First-principles data

When a neutral Cu vacancy (next to 2 Cu) in La3PdCu3 [Imm2] (35-atom cell) is calculated with vdW-DF3-opt2, the near-Fermi-level density of states (DOS, window half-width ≈ 0.4 eV) is 0.873 states/eV per atom.
When a neutral Ag vacancy in Ca2YAg [P4mm] (32-atom cell) is calculated with DFT (PBEsol), the near-Fermi-level density of states (DOS, window half-width ≈ 0.4 eV) is 1.196 states/eV per atom.
We ran DFT-LDA on η-AuSn₄ [Ccce] and found that its near-Fermi-level density of states (DOS, window half-width ≈ 0.4 eV) is 0.441 states/eV per atom.
We ran HSE06 hybrid DFT on Mo-site vanadium in Ca₂ScMoO₆ [C2/m] (site fraction 1/4) and found that its near-Fermi-level density of states (DOS, window half-width ≈ 0.4 eV) is 0.130 states/eV per atom, its spin polarization near the Fermi level is 41.14 %, its total magnetization of the cell is 3 μB and its maximum local spin moment is 0.847 μB.
When Ge-site Zn in V₅B₂Ge [Fmmm] (site fraction 1/4) is calculated with GAM, the near-Fermi-level density of states (DOS, window half-width ≈ 0.4 eV) is 0.547 states/eV per atom.
We ran LDA (VWN) on Li substituting for Pd (site 3 of 6) in CoPd [P3m1] (16.7% Li) and found that its near-Fermi-level density of states (DOS, window half-width ≈ 0.4 eV) is 0.992 states/eV per atom, its spin polarization near the Fermi level is -48.63 %, its total magnetization of the cell is 11.33 μB and its maximum local spin moment is 1.806 μB.
When Co on a lattice site (11-fold site) in ω-Ti (site fraction 1/36) is calculated with r2SCAN meta-GGA, the near-Fermi-level density of states (DOS, window half-width ≈ 0.4 eV) is 1.069 states/eV per atom.
We ran DFT (PBEsol) on a neutral vacancy on the Zr sublattice in Mg₃Hf₃Zr [P6₃/m] (28-site supercell) and found that its near-Fermi-level density of states (DOS, window half-width ≈ 0.4 eV) is 0.890 states/eV per atom.
When Zn substituting for In in Cd3In [P4/mmm] (under +0.8% of biaxial strain in the (001) plane, 25% Zn) is calculated with r2SCAN+D3(BJ) (remark: doubtful), the near-Fermi-level density of states (DOS, window half-width ≈ 0.4 eV) is 0.309 states/eV per atom.
We ran HSE06 hybrid DFT on La-site Y in La₃IrIn₃Sn₂ [P6̄2m] (Y doping level: 11.1%) and found that its near-Fermi-level density of states (DOS, window half-width ≈ 0.4 eV) is 0.257 states/eV per atom.
When neutral interstitial N in Au₃In [Pm3̄m] (32-site supercell) is calculated with DFT (PBEsol), the near-Fermi-level density of states (DOS, window half-width ≈ 0.4 eV) is 0.340 states/eV per atom.
We ran HSE06 hybrid DFT on Ti₃C₂As [P6₃/mmc] and found that its near-Fermi-level density of states (DOS, window half-width ≈ 0.4 eV) is 0.358 states/eV per atom.
We ran r2SCAN+D3(BJ)-ATM on a neutral vacancy on the Ti sublattice in Ti₂ZnAl [P4/mmm] (32-site supercell) and found that its near-Fermi-level density of states (DOS, window half-width ≈ 0.4 eV) is 0.855 states/eV per atom.
When Al-site Ge in Co₂AlSi₂ [P3̄m1] (site fraction 1/9) is calculated with HSE12, the near-Fermi-level density of states (DOS, window half-width ≈ 0.4 eV) is 0.202 states/eV per atom.
We ran AM05 on Sc₂TiRu₃Si₃ [Cm] and found that its near-Fermi-level density of states (DOS, window half-width ≈ 0.4 eV) is 0.445 states/eV per atom.
When Mo-site Pb (6-fold site) in Mo₅Ge₃ [C2/c] (site fraction 1/20) is calculated with optB88-vdW, the near-Fermi-level density of states (DOS, window half-width ≈ 0.4 eV) is 0.718 states/eV per atom.
We ran HSE06 hybrid DFT on a neutral Pt interstitial in Pt2AgTe3 [P-3m1] (36-atom cell) (remark: doubtful: the average over energy may be far from the value at the Fermi level itself, and can even change the other way) and found that its near-Fermi-level density of states (DOS, window half-width ≈ 0.4 eV) is 0.213 states/eV per atom.
When a neutral Mg antisite on the Ga site in MgRuNiGa [F4̄3m] (32-site supercell) is calculated with OFR2, the near-Fermi-level density of states (DOS, window half-width ≈ 0.4 eV) is 0.490 states/eV per atom.
When Li substituting for Cu in MgCu2O3 [Pmmn] (1 in 16) is calculated with r2SCAN+rVV10, the near-Fermi-level density of states (DOS, window half-width ≈ 0.4 eV) is 0.330 states/eV per atom.
We ran vdW-DF3-opt2 on Ti₄SiC₂ [Cmcm] and found that its near-Fermi-level density of states (DOS, window half-width ≈ 0.4 eV) is 0.513 states/eV per atom.
We ran TASK on a neutral Au interstitial in YAu2Ga2 [I4/mmm] (25-atom cell) and found that its near-Fermi-level density of states (DOS, window half-width ≈ 0.4 eV) is 0.335 states/eV per atom.
When In-site Mg in B1 InN (site fraction 1/16) is calculated with DFT (PBEsol), the near-Fermi-level density of states (DOS, window half-width ≈ 0.4 eV) is 0.336 states/eV per atom.
When vanadium-site Nb in VFe₄Au [F4̄3m] (site fraction 1/4) is calculated with EV93 (remark: doubtful), the near-Fermi-level density of states (DOS, window half-width ≈ 0.4 eV) is 0.691 states/eV per atom, the spin polarization near the Fermi level is -16.27 %, the total magnetization of the cell is 25.53 μB and the maximum local spin moment is 2.016 μB.
When Y₂AsTe [C2/m] is calculated with DFT (PBEsol), the near-Fermi-level density of states (DOS, window half-width ≈ 0.4 eV) is 0.365 states/eV per atom.
When Y-site Ti in LaY₂Ni₄Zn₂ [C2/m] (site fraction 1/8) is calculated with HSE06 hybrid DFT, the near-Fermi-level density of states (DOS, window half-width ≈ 0.4 eV) is 0.513 states/eV per atom.
We ran MS2 on Ni₂Al₃ [I4/mmm] and found that its near-Fermi-level density of states (DOS, window half-width ≈ 0.4 eV) is 0.267 states/eV per atom.
We ran HSE06 hybrid DFT on Mg₂NbRh₄In [P4/mmm] and found that its near-Fermi-level density of states (DOS, window half-width ≈ 0.4 eV) is 0.224 states/eV per atom.
We ran DFT-LDA on Mo substituting for Pt in Pt [Fm-3m] (1 in 27) and found that its near-Fermi-level density of states (DOS, window half-width ≈ 0.4 eV) is 1.363 states/eV per atom.
When a neutral Cu-on-As antisite in CaCuAs [I41md] (30-atom cell) is calculated with DFT-LDA, the near-Fermi-level density of states (DOS, window half-width ≈ 0.4 eV) is 0.320 states/eV per atom.
We ran optB88-vdW on Lu₂AlGaC₂ [Pm] and found that its near-Fermi-level density of states (DOS, window half-width ≈ 0.4 eV) is 0.123 states/eV per atom.
When a neutral vacancy on the Mn sublattice (next to 6 Co and 2 Ni) in Mn₆Co₅Ni [Immm] (24-site supercell) is calculated with r2SCAN meta-GGA, the near-Fermi-level density of states (DOS, window half-width ≈ 0.4 eV) is 0.748 states/eV per atom, the spin polarization near the Fermi level is 22.89 %, the total magnetization of the cell is 53.62 μB and the maximum local spin moment is 3.412 μB.
We ran mTASK on a neutral Ta antisite on the Zr site in a sheet of Zr₂TaSe₆ (36-site supercell) and found that its near-Fermi-level density of states (DOS, window half-width ≈ 0.4 eV) is 0.353 states/eV per atom.